crystal  case  method  remark  shortest bond length Hf-N [Å]  longest bond length Hf-N [Å]  shortest bond length Hf-O (to the surface) [Å]  longest bond length Hf-O (to the surface) [Å]  height above the adsorbate-free surface's top heavy atom [Å]
hydroxylated wurtzite ZnO(10-10), with 3.0 terminal OH, 3.0 bridging OH and 3.0 H2O per nm²  Hf atom (in C9H24HfN3; bonded to 3 N, and to 2 O of the surface) of the adsorbed product of the step O-H* + Hf(NEtMe)4 → O-Hf(NEtMe)3* + HNEtMe, coverage 0.75 per nm²  r²SCAN+rVV10  the product may have lower forms  2.03  2.08  2.11  2.21  1.7